Computed values

When the second configuration of the Mo Σ5(100) twist GB is calculated with LDA (VASP, on a learned potential's structure), the grain-boundary energy γGB is 2.56 J m-2.
We ran PET-MAD (a learned potential) on an intergranular boundary parallel to (10-11) in Ru and found that its grain-boundary energy γGB is 0.398 J m-2 and its excess volume is 0.0685 Å.
We ran r2SCAN (our DFT code, relaxing) on a Σ5(310) grain boundary in Cu and found that its grain-boundary energy γGB is 0.961 J m-2, its excess volume is 0.295 Å and its area-specific resistance (ASR) is 0.1548 fΩ m².